DFT-PBEsol gives Bi₃SbAsSe₂ [P1̄] a mean As–neighbor distance (5 nearest neighbors) of 2.952 Å.
r2SCAN+D3(BJ) gives SbAs₃Se₈ [Cm] a mean As–neighbor distance (5 nearest neighbors) of 2.670 Å and a mean Sb–neighbor distance (5 nearest neighbors) of 2.794 Å.
DFT-PBEsol gives Mg2Co4As3P [Amm2] a mean As–neighbor distance (5 nearest neighbors) of 2.313 Å.
DFT (r2SCAN) gives Fe₂Co₂Pd₄As₃P [Fmm2] a mean As–neighbor distance (5 nearest neighbors) of 2.319 Å.